First-principles data

With WC, we obtain for Pd4SiGe3 [Pm] a density of states within about 0.4 eV of the Fermi level of 0.282 states/eV per atom.